Calculated properties

Cr on Si's site in 3C-SiC (space group F-43m) (3C polytype, charge +1, spin 1/2, about D2d symmetry, nucleus: Cr with 4 C at 1.89 to 1.90 Å, part of the defect and with the most spin) was studied in PBEsol on HSE06 geometries, where its net spin on the atom (in its Voronoi cell) equals 1.079 electrons.
Within r2SCAN on HSE06 geometries, the (Ta_Hf–Zr_Hf) defect complex in baddeleyite-type hafnium oxide (charge -1, spin 1, about C1 symmetry, nucleus: Hf with 7 O at 2.04 to 2.26 Å, 3.4 Å from the atom with the most spin) is found to have a net spin on the atom (in its Voronoi cell) of 0.021 electrons.